rev-vdW-DF2 gives an interstitial O atom in the subsurface layers of the Co/Si-terminated CoSi₂(110) slab (1.2 O atoms/nm², lowest-energy site within 2.15 Å below the surface) an O height above the topmost atoms of the clean surface of -1.98 Å, a shortest d(O–Si) of 1.69 Å, a shortest d(O–Co) of 1.95 Å and a Bader charge on O of -1.55 e.
rev-vdW-DF2 predicts that an interstitial oxygen impurity just beneath the (110) face of tungsten (O coverage 10.5 atoms/nm² (6 per cell), most weakly bound atom at its most stable site 2.15–4.3 Å below the surface, the rest staying adsorbed) has an O height above the topmost atoms of the clean surface of -3.68 Å, a shortest d(O–W) of 1.97 Å, a minimum separation between this O and the remaining O adatoms of 5.09 Å and a Bader charge on O of -1.24 e.